Computed values

Compound  Symmetry  System  Theory  Remark  Result
La$_{4}$Sn$_{3}$  #220  -  DFT-HSE06  doubtful: the average over energy may be far from the value at the Fermi level itself, and can even change the other way  density of states within about 0.4 eV of the Fermi level 0.399 states/eV per atom
Nb6VPd  I4/mmm  W substituting for V, 1 in 4  DFT-PBEsol  -  density of states within about 0.4 eV of the Fermi level 0.974 states/eV per atom
TiPdGe  #189  substitutional Pb on the Ge site (next to 6 Pd and 3 Ti), 16.7% Pb  DFT-r2SCAN  doubtful: the average over energy may be far from the value at the Fermi level itself, and can even change the other way  density of states within about 0.4 eV of the Fermi level 0.597 states/eV per atom
Sc$_{3}$ZrCo$_{8}$  #160  neutral Co vacancy (site 2 of 4), 36-atom cell  DFT-HSE06  doubtful: the cells may be in different spin or electronic states, so their differences needn't come from the stated change  density of states within about 0.4 eV of the Fermi level 0.753 states/eV per atom
RuFe2Al3  P4/mmm  neutral Fe-on-Ru antisite, 24-atom cell  DFT-PBEsol  doubtful: it relaxed to a cell whose proportions differ from the given one's by over 8%  density of states within about 0.4 eV of the Fermi level 1.034 states/eV per atom; spin polarisation near the Fermi level -52.53 %; net spin moment of the cell 7.324 μB; largest spin moment on one atom 1.303 μB
Ni$_{2}$Se$_{3}$  #167  -  vdW-DF3-opt1  -  density of states within about 0.4 eV of the Fermi level 0.602 states/eV per atom
YRuSi  Pnma  -  DFT (LDA)  -  density of states within about 0.4 eV of the Fermi level 0.694 states/eV per atom
Ta15Ru  Pm-3m  neutral Ta vacancy (site 2 of 4), 32-atom cell  DFT-r2SCAN  -  density of states within about 0.4 eV of the Fermi level 1.080 states/eV per atom